{"formula": "discandium trisulfide", "sg": "R-3, rhombohedral", "case": "(11-26) facet, terminated by 2 S, with ScS beneath, from the bulk band edges", "xc": "r2SCAN meta-GGA", "EA [eV]": 4.10}
{"formula": "LuCu2O4", "sg": "I41/a, tetragonal", "case": "(101) facet, O-terminated, with LuO beneath, from the bulk band edges", "xc": "HSE06 hybrid DFT", "EA [eV]": 4.69}
{"formula": "AgGaTe2", "sg": "I-42d", "case": "(101) surface, ending in Ag over Te, from the bulk band edges", "xc": "HSE06 hybrid DFT", "EA [eV]": 4.02}
{"formula": "β-silver tetraiodomercurate(II)", "case": "(102) facet, I-terminated, with Ag2HgI2 beneath, from the bulk band edges", "xc": "r2SCAN+rVV10", "EA [eV]": 4.62}
{"formula": "Cu2ZnSiTe2Se2", "sg": "C2, monoclinic", "case": "(001) facet, terminated by a half-occupied layer of Zn, with Te beneath, from the bulk band edges", "xc": "HSE06 hybrid DFT", "EA [eV]": 4.05}
{"formula": "K6CoSe4", "sg": "P63mc, hexagonal", "case": "(11-20) facet, K-terminated, with KSe beneath, from the bulk band edges", "xc": "HSE06 hybrid DFT", "EA [eV]": 0.64}
{"formula": "MgNb3O8", "sg": "Cm, monoclinic", "case": "(010) facet, terminated by a half-occupied layer of MgNb3O8, with MgNb3O8 beneath, from the bulk band edges", "xc": "HSE06 hybrid DFT", "EA [eV]": 3.42}
{"formula": "Sb2AsSe2", "sg": "C2/m, monoclinic", "case": "(20-1) facet, Sb-terminated, with SbAsSe beneath, from the bulk band edges", "xc": "HSE06 hybrid DFT", "EA [eV]": 4.08}
{"formula": "CaLa2MoO6", "sg": "P21/c, monoclinic", "case": "(010) facet, O-terminated, with O and LaO beneath, from the bulk band edges", "xc": "r2SCAN+U", "EA [eV]": 2.51}
{"formula": "monazite lanthanum chromate(V)", "case": "(011) facet, O-terminated, with O and LaCr beneath, from the bulk band edges", "xc": "r2SCAN+U", "EA [eV]": 4.83}
{"formula": "CoFeO(PO4)", "sg": "Pnma, orthorhombic", "case": "(010) facet, terminated by a half-occupied layer of Co, with O beneath, from the bulk band edges", "xc": "HSE06 hybrid DFT", "EA [eV]": 4.22}
{"formula": "Ag2BeSnS4", "sg": "I-42m, tetragonal", "case": "(110) facet, terminated by a half-occupied layer of Ag, with S beneath, from the bulk band edges", "xc": "HSE06 hybrid DFT", "EA [eV]": 4.90}